## AgLiS [Cmcm], (100) surface, 6.8 Å film
PBE results
E_surf: 0.40 J m⁻²